Simulation summary

Within r2SCAN meta-GGA, VMo2S4 in C2/m is found to have a bulk modulus of 98 GPa.
Within r2SCAN+rVV10, K2BaCdBiSb in #26 is found to have an electron mass (along a) of 0.067 m_e, an electron mass (along c) of 0.097 m_e and an electron mass (along b) of 0.13 m_e.
Nb2RhIrSn2 in #6 was studied in r2SCAN meta-GGA, where its distance to the next valence band equals 0.01 eV.
Within r2SCAN meta-GGA, In5Sn7 in #25 is found to have a mean Bader basin volume (In) of 26.0 Å³ and a mean Bader basin volume (Sn) of 27.6 Å³.
Within r2SCAN shifted to the HSE06 gap, MgTiTeO6 in #163 is found to have an onset of direct absorption at 1 per μm of 4.53 eV, a calculated onset above band gap of 0.29 eV, an onset of direct absorption at 10 per μm of 4.64 eV, a direct absorption at 589 nm of 0.00 per μm and an efficiency of an ideal solar cell 0.5 μm thick by direct absorption of 0.0 %.
Th2Pd2In in #127 was studied in r2SCAN meta-GGA, where its plasma frequency equals 3.52 eV, its rms Fermi velocity equals 4.08 ×10⁵ m/s, its resistivity times mean free path equals 17.2 ×10⁻¹⁶ Ω m², its lowest plasma frequency equals 3.17 eV, its highest plasma frequency equals 4.15 eV and its resistivity times mean free path along best axis equals 13.0 ×10⁻¹⁶ Ω m².
CsIrTe2 in R3m was studied in HSE06 hybrid DFT, where its calculated least direct gap equals 1.79 eV, its calculated band gap with spin-orbit coupling equals 1.40 eV and its calculated least direct gap with spin-orbit coupling equals 1.58 eV.
Ba3Sr3As2P4 in P-62m was studied in r2SCAN+rVV10, where its shear modulus equals 24.2 GPa, its Young's modulus equals 61.4 GPa, its Poisson ratio equals 0.27, its density equals 4.18 g/cm³, its hydrostatic bulk modulus equals 43.9 GPa and its universal anisotropy index equals 0.16.
Within r2SCAN meta-GGA, Sc2V4Zn3N3 in C2/c is found to have a resistivity times mean free path along worst axis of 36.1 ×10⁻¹⁶ Ω m².
Within r2SCAN meta-GGA, Sr3Ca2 in R-3m is found to have a nearest neighbours (Sr–Ca) of 4.15 Å and a nearest neighbours (Sr–Sr) of 4.15 Å.
C22H46N6S2 in #2 was studied in r2SCAN+rVV10, where its mean Bader basin volume (C) equals 7.8 Å³, its mean Bader basin volume (H) equals 6.4 Å³, its mean Bader basin volume (N) equals 12.3 Å³ and its mean Bader basin volume (S) equals 32.8 Å³.
Within r2SCAN+rVV10, C14H8ClCuN5O4 in Cc is found to have a quadrupole coupling size (Cl) of 0.870 MHz and a highest NQR line (Cl) of 0.500 MHz.